Calculated properties

r²SCAN run on ordered SrMg₀.₅Zn₀.₅ (P4/mmm), +3.38% shear strain between [100] and [001] (remark: without LO-TO splitting) finished: highest Γ-point phonon frequency = 171 cm⁻¹
r2SCAN+D3(BJ) run on Sn₂TiSe₄Te₂ (C2/m), at 3 GPa finished: lowest optical-branch frequency at the BZ center (negative for an imaginary mode) = 43.13 cm⁻¹
HSE06+D3(BJ) run on InAlSe₃ (C2/m) finished: calculated energy band gap = 1.68 eV
HSE06 run on HgZn₃STe₃ (R3m) finished: calculated Eg^dir = 0.580 eV, hole conductivity effective mass (directional harmonic mean) = 0.211 m₀
r²SCAN run on PtPdPb (C2/m) (remark: without LO-TO splitting) finished: highest Γ-point phonon frequency = 147 cm⁻¹
HSE06 run on FePd₂Cu (Fmmm) finished: calculated energy band gap = 0.00 eV
MACE-MPA-0 (machine-learned potential) run on stannite-type Cu₂HgGeS₄ (remark: without LO-TO splitting) finished: highest Γ-point phonon frequency = 326 cm⁻¹
GGA-PBEsol run on Mg₄TaVAs₆ (Cm) finished: average electron effective mass = 0.84 m₀
AM05 run on sulvanite-type Cu₃VTe₄ finished: enthalpy of formation = -0.07 eV atom⁻¹
GGA-PBEsol run on NaO₂Cl (C2/c), -0.5% uniaxial strain along [001] finished: strain-induced change in total energy = 0.057 meV atom⁻¹, stress along the uniaxial loading direction (positive for tension) = -0.235 GPa
GGA-PBEsol run on NaCaAt₃ (P6₃/mmc), at 3 GPa finished: V/N = 38.6 Å³/atom
HSE06 run on NaCl-type InAs, -1% biaxial strain in the (001) plane finished: DOS near EF (about ±0.2 eV) = 0.478 states/eV per atom, average vF = 8.895 10⁵ m/s, strain-induced change in total energy = 2.376 meV atom⁻¹, ⟨σ∥⟩ (tension positive) = -1.683 GPa
HSE06 run on LaPd₂Cd (R3̄m) finished: lowest optical-branch frequency at the BZ center (negative for an imaginary mode) = 72.87 cm⁻¹
PET-MAD-S 1.6 (machine-learned potential) run on LaCdZnAl₂ (I4̄m2) (remark: without LO-TO splitting) finished: highest Γ-point phonon frequency = 365 cm⁻¹
WC run on Ag₂ZrP₂ (P3̄m1) finished: V/N = 18.1 Å³/atom
revTPSS run on CuAuTe2 (P3m1) finished: enthalpy of formation = 0.16 eV atom⁻¹
HSE06 run on TiAgAl3 (P3m1), on the lattice of TiCuAl3 finished: calculated energy band gap = 0.00 eV
LDA run on K2CaCdSb2 (P-4m2) finished: enthalpy of formation = -0.72 eV atom⁻¹
HSE06 run on La₂GaAl₂Ge (P6̄m2) finished: C33 = 105.0 GPa, C44 = 64.74 GPa, polycrystalline Poisson's ratio ν (Hill average) = 0.183, longitudinal sound speed in the polycrystalline material = 5.276 km s⁻¹, isotropic aggregate VS = 3.287 km s⁻¹, ΘD (elastic) = 374.1 K
SOGGA run on IrRuCu₂Al₄ (P3m1) finished: DOS near EF (about ±0.2 eV) = 0.458 states/eV per atom
HSE06 run on Ga₉NAs₈ (P31m), +0.8% biaxial strain in the (10-10) plane finished: calculated Eg^dir = 0.285 eV
TASK run on Li2TeBr6 (R-3) finished: hole conductivity effective mass (directional harmonic mean) = 3.457 m₀
SevenNet-0 (machine-learned potential) run on Rb₂BeO₂ (Ibam) finished: enthalpy of formation = -1.73 eV atom⁻¹
GGA-PBEsol run on AgHg2InS4 (I-42m) finished: V/N = 24.6 Å³/atom
PET-OMat-S (machine-learned potential) run on Ba₂Ga₂Al₂Se₅S₃ (P1) finished: enthalpy of formation = -1.25 eV atom⁻¹
SevenNet-0 (machine-learned potential) run on Ta5Cr (P-3m1) finished: lowest optical-branch frequency at the BZ center (negative for an imaginary mode) = 60.17 cm⁻¹
GGA-PBEsol run on Ag₃NbSe₂Te₂ (Cmm2) (remark: doubtful) finished: average electron effective mass = 1.00 m₀
TPSS run on MgCuP (P4/nmm) finished: calculated Eg^dir = 0.525 eV
GGA-PBEsol run on Zr₂HfN (P6₃/mmc) finished: V/N = 17.4 Å³/atom
MACE-MPA-0 (machine-learned potential) run on MgZn₃SeSTe₂ (Pm) finished: K0 = 47 GPa
GGA-PBEsol run on MgAgZn2 (I-4m2) finished: C13 = 75.06 GPa, C33 = 85.07 GPa, C44 = 37.03 GPa, direction-averaged ωp = 7.383 eV, unscreened plasma energy in the basal plane = 7.661 eV, unscreened plasma frequency along c = 6.792 eV
HSE06 run on Mg2C3 (Pnnm) finished: calculated energy band gap = 2.45 eV